Simulation summary

According to r2SCAN+rVV10, BiGaSe2 [No. 166] has a density of 7.03 g/cm³, an energy above competing phases of 203 meV/atom, a cohesive energy of 3.09 eV/atom and a states at Fermi level of 0.01 per eV per atom.
According to r2SCAN+rVV10, Na5FeS4 [No. 11] has a volume of 21.7 Å³/atom.